crystal; case; functional; remark; result
amorphous InGaZnO4 (cooled at 270 K/ps); "O atom (bonded to 1 In and 3 Zn; 3.00 Å from the defect) at an O vacancy holding two H (charge 0; as two H on metals; the missing O was bonded to 1 In, 1 Ga and 2 Zn; nearest metals Ga at 1.8 Å, Zn at 2.0 Å, In at 2.2 Å, Zn at 2.3 Å and In at 3.6 Å)"; DFT-r2SCAN; "not checked against measurements; a learned potential made the glass; with the core hole its sign may differ"; "initial-state O 1s binding-energy shift (relative to its element's mean in the defect-free film) -0.19 eV; initial-state O 1s binding-energy shift (relative to the same atom without the defect) 0.01 eV"
SiH2(NHtBu)2 adsorbed on α-quartz SiO2(0001) with 9.7 geminal silanols per nm²; adsorbed without dissociation, 0.70/nm²; r2SCAN+rVV10; -; "net Bader charge on the adsorbate 0.11 e; vacuum level shift on adsorption -0.48 eV"